{"compound": "untwisted double-layer MoSe2 with staggered AbA BcB stacking order", "system": "planes listed from the bottom, A/B/C for anions, doped via symmetric top and back gates, Fermi-Dirac smearing of 300 K, coordinates frozen, lower vacuum potential subtracted from upper, both extrapolated to halfway between the outermost atoms", "method": "rev-vdW-DF2", "remark": "the same calculation in r2SCAN+rVV10 missed its lab check", "Δφ (3×10¹³ electrons/cm²) [mV]": -26.6}